Simulation summary

When wurtzite GaN with Mg on 8.33% of the cation sites and Ti on 8.33% of the cation sites ((0001) film at +2% biaxial strain, one quasi-random Ga40Mg4Ti4N48 cell) is calculated with r²SCAN+rVV10, the mean Born effective charge of N (perpendicular to c) is -2.70 e and the mean Born effective charge of N (along c) is -2.87 e.
When the reaction 4 AlH3(N(CH3)3)(g) + RuOF4(g) → Ru(s) + 4 AlF(g) + 4 N(CH3)3(g) + 5 H2(g) + H2O(g) is calculated with CCSD(T) with measured sublimation enthalpies, the reaction enthalpy at 298 K is -5.65 eV.
We ran CCSD(T)//ωB97X-D3(BJ) on the gas-phase dissociative ionization e⁻ + SeCl(SMe) → SeCl⁺ + SMe + 2 e⁻ (remark: not checked against measurements) and found that its thermochemical threshold energy at 0 K is 11.75 eV.
When phosphorus replacing oxygen (P<sub>O</sub>) in ZnGaInO<sub>4</sub> (No. 10) (ordered cations, ground-state configuration in each charge state) is calculated with DFT (r2SCAN) (remark: not checked against measurements), the relaxation volume (charge +1, Fermi level at the valence band top) is 17.4 Å³, the relaxation volume (charge +1, Fermi level at the conduction band bottom) is 20.5 Å³, the slope of the formation energy with tensile biaxial strain in the (001) plane (charge +1, Fermi level at the valence band top) is 2 meV/% and the slope of the formation energy with tensile strain under uniaxial stress along [100] (charge +1, Fermi level at the valence band top) is -7 meV/%.
We ran DFT (r2SCAN) on the 24 Zn atoms in amorphous In-Ga-Zn oxide (In:Ga:Zn = 3:1:2) (defect-free, quenched sample 6) (remark: not checked against measurements; a learned potential made the glass) and found that its standard deviation over atoms of the initial-state Zn 1s shift is 0.26 eV, its lowest initial-state Zn 1s binding-energy shift (relative to their mean) is -0.42 eV and its highest initial-state Zn 1s binding-energy shift (relative to their mean) is 0.45 eV.
When SiCl<sub>2</sub>F<sub>2</sub>* → SiClF<sub>2</sub>* + Cl* on Ru/Si-terminated RuSi(110) with the CsCl structure is calculated with r²SCAN+rVV10//rev-vdW-DF2 (remark: the same calculation in rev-vdW-DF2 missed its lab check), the activation barrier from the adsorbed reactant is 0.67 eV and the energy of the transition state relative to the gas-phase reactant is 0.25 eV.
When a C atom (in C5H13O2Si; bonded to 3 H and O; one of 2 alike) of the adsorbed product of the step O-H* + Si(nPr)(OMe)3 → O-Si(nPr)(OMe)2* + MeOH on amorphous SiO<sub>2</sub> with 4.1 OH groups/nm² (θ = 0.69 nm⁻²) is calculated with r²SCAN on r²SCAN+rVV10 geometries (remark: one small patch, and a learned potential made the glass; the surface is metastable, as it has a lower form; the product may have lower forms), the Bader charge of C (ground state) is 0.46 e, the Bader charge of C (with the core hole, counting its charge) is -0.60 e, the adsorbate's gain of Bader electrons with the core hole (which overstates the charge transfer) is 0.08 and the range of the initial-state C 1s shifts over the like atoms (highest less lowest) is 0.07 eV.
When surface decomposition of SiH<sub>3</sub>Cl* to SiH<sub>2</sub>Cl* + H* on the Si termination of NiSi<sub>2</sub>(111) is calculated with RPBE//rev-vdW-DF2 (remark: the reactant is unbound in this method, so this means little), the activation barrier from the adsorbed reactant is 0.62 eV.
We ran PBE0-D3(BJ)//ωB97X-D3(BJ) on the gas-phase dissociative ionization e⁻ + MoCl4(PMe3) → MoCl3(PMe3)⁺ + Cl + 2 e⁻ (remark: not checked against measurements) and found that its thermochemical threshold energy at 0 K is 9.87 eV.
When a shorted capacitor of wurtzite GaN (0001) between Re(0001) electrodes (8 cation planes thick, hcp Re strained to fit the film, abrupt single-domain model) is calculated with PBEsol on r²SCAN+rVV10 geometries (remark: the same calculation in r2SCAN+rVV10 missed its lab check; a band edge may be pinned at the Fermi level; includes any change in the interface's bonding), the change in the electron barrier on polarization switching (pointing away from the electrode minus toward it) is -0.87 eV.
We ran rev-vdW-DF2 on interstitial S inside the layer of free-standing Janus 2H-WSSe monolayer (remark: the same atoms are lower as another defect; not checked against measurements) and found that its formation energy when neutral (from α-S) is 5.01 eV.
We ran DFT (PBEsol) on a single Re adatom at an A-type step on Re(0001) (remark: the same calculation in r2SCAN+rVV10 missed its lab check on barriers) and found that its hopping barrier on the upper terrace is 0.650 eV, its hopping barrier along the step's foot is 1.128 eV, its barrier for descending the step by a hop, from its upper edge is 1.572 eV, its Ehrlich-Schwoebel barrier by a hop (descent saddle less terrace saddle) is 0.896 eV, its barrier for descending the step by exchange, from its upper edge is 0.755 eV and its Ehrlich-Schwoebel barrier by exchange (descent saddle less terrace saddle) is 0.080 eV.
We ran r²SCAN+rVV10 on B2H6 adsorbed on amorphous HfO<sub>2</sub> with 6.7 OH/nm² (surface cell area 1.19 nm²) (remark: one patch of a glass that a learned potential made) and found that its change in the cell's dipole moment on adsorption (positive if its positive end points outward) is 0.00 e Å and its zero-point correction to the adsorption energy is 0.03 eV.
We ran ωB97M-V/C-PCM//B3LYP-D4 on Si-N bond breaking by HF + H<sub>3</sub>O⁺ (aqueous, SiO_xN_y cluster model Si(NHSiH<sub>3</sub>)(OSiH<sub>3</sub>)(OH)-NHSiH<sub>3</sub>) (explicit solvation by 3 extra waters, 1 molar etchant in preassociated form, associative channel) (remark: this method missed its lab check; the change with temperature is unreliable; ωB97M-V's Si-N barriers are far below those from measured etch rates) and found that its log10 of the Eyring rate per bond in s⁻¹ (80 °C, 1 mol/L of preassociated etchant) is 8.1.
When antisite nitrogen on the boron sublattice (N<sub>B</sub>) in zinc blende BN (most stable configuration of each charge state) is calculated with DFT (r2SCAN) (remark: not checked against measurements), the lowest principal value of the elastic dipole (positive if it expands the crystal) (charge +1, Fermi level at the valence band top) is -3.6 eV, the middle principal value of the elastic dipole (positive if it expands the crystal) (charge +1, Fermi level at the valence band top) is -3.6 eV and the highest principal value of the elastic dipole (positive if it expands the crystal) (charge +1, Fermi level at the valence band top) is 18.9 eV.
We ran a collision-limit estimate on PBE0-D3(BJ) on the gas-phase reaction WCp2H2 → WCpH2 + Cp (remark: not checked against measurements; a ground state's spin is unsure) and found that its log10 of an upper bound on the high-pressure rate constant in s⁻¹ (200 °C) is -35.3, its log10 of an upper bound on the high-pressure rate constant in s⁻¹ (300 °C) is -25.3 and its log10 of an upper bound on the high-pressure rate constant in s⁻¹ (400 °C) is -18.2.
When one C atom on free-standing monolayer h-BN with a divacancy (where it lands) is calculated with HSE06-D3(BJ) on r²SCAN+rVV10 geometries, the theoretical gap between the filled and empty levels at Γ (in a periodic sheet of 70 atoms) is 3.34 eV.
When the Σ21(4-21)[11-2] STGB in fcc Ir is calculated with DFT (r2SCAN), the radius of the largest interstitial hole, to the nearest nucleus is 2.27 Å.
We ran r²SCAN-D4//PBE0-D3(BJ) on the gas-phase reaction Rh(thd)(C2H4)2 + H2 → RhH(C2H4)2 + Hthd (thd: 2,2,6,6-tetramethyl-3,5-heptanedionato) (remark: not checked against measurements; the saddle lies below the separated products; oxidative addition wasn't searched) and found that its activation enthalpy at 298 K (one step, from separated reactants) is 115.3 kJ/mol.
We ran TASK on r²SCAN geometries on tungsten-doped SnO<sub>2</sub> (space group P42/mnm) with 6.25% of the tin substituted (1.7×10²¹ dopant atoms/cm³) (periodic neutral impurities, r2SCAN lattice of the undoped host, spin-orbit coupling neglected) (remark: not checked against measurements; dopant states pin the Fermi level, so the carrier count is an estimate) and found that its shift of the valence band edge on doping (aligned at the host's cores) is -0.014 eV, its spectral weight kept by the valence band edge is 100 %, its share of the valence band edge on W is 0.0 %, its spin splitting of the valence band edge (minority minus majority) is -0.006 eV, its shift of the conduction band edge on doping (aligned at the host's cores) is 0.162 eV and its spectral weight kept by the conduction band edge is 93 %.
We ran hybrid DFT (HSE06) on MgCu2-type LaAl<sub>2</sub> (remark: not checked against measurements) and found that its Fermi surface area summed over both spins is 19.1 Å⁻², its mean Fermi velocity is 4.94 ×10⁵ m/s and its density of states at the Fermi level is 0.661 states/(eV atom).
We ran HSE06 on r²SCAN geometries on substitutional Se on the N site at the (10-10) IDB* in InN (No. 186) (charge state +1) (remark: not checked against measurements) and found that its segregation energy (on the site nearest the fault plane, negative if bound) is 0.032 eV and its segregation energy (on the lowest site near the fault, negative if bound) is -0.057 eV.
We ran rev-vdW-DF2 on Si<sub>2</sub>H<sub>6</sub> adsorbed on I-precovered Mo(110) with 6.2 I atoms per nm² (supercell area of 1.12 nm²) (remark: it may split as it lands) and found that its longest Si-H bond length within the adsorbate is 1.50 Å and its Si-Si bond length within the adsorbate is 2.35 Å.
We ran r²SCAN+rVV10 on polar orthorhombic (Pca21) ZrO2 with Al on 6.25% of the cation sites and compensating vacancies on 1.56% of the O sites ((001) film at -1% biaxial strain, one quasi-random Zr30Al2O63 cell, single domain, axis 1 the long one and 3 along the polarization as counted from fluorite) (remark: not checked against measurements) and found that its piezoelectric constant d33,f of a clamped film (along its normal) is -5.09 pm/V.